Computed values

formula	method	remark	result
film of CaSi on Si(110), with interfacial In	r2SCAN	-	areal energy density of the interface 0.62 J/m2
GaN covered by a-Sc0.5Si0.5O1.07N0.46	r2SCAN	a learned potential made the glass	insulator density 3.062 g/cm³; gate dielectric optical permittivity ε_opt 3.646
trigonal La2O3(0001)/CaMg2Bi2(0001)	r2SCAN+rVV10	-	W_sep 1.16 J/m2; closest atomic contact across the interface 1.99 Å; interfacial dipole -1.53 eV
Fd-3m Si(111) on P63/mmc MoSe2(0001)	r2SCAN+rVV10	-	closest atomic contact across the interface 2.58 Å